Computed values

crystal	case	theory	remark	H–C bond length at the defect [Å]	total spin magnetic moment [μB]
4H-silicon carbide	complex of the hydrogen interstitial and a silicon-site vacancy, 4H phase, -1 charge state, C_3v configuration	r2SCAN	the ground state's spin is unsure	1.096	2